compound, symmetry, method, average volume per atom [Å^3/atom]
AlAuSSe, No. 28, r²SCAN+rVV10+SOC, 23.6